Computed values

* TiNb<sub>14</sub>Al (P4/mmm), point defect Vac<sub>Nb</sub><sup>×</sup> (site 2 of 5), 32-atom cell: DFT-PBEsol density of states within about 0.4 eV of the Fermi level 1.084 states/eV per atom
* ReTe<sub>2</sub> (P-1), 2D form, 2 layers: r²SCAN+D3(BJ) hole mass (harmonic mean over directions) 1.212 m_e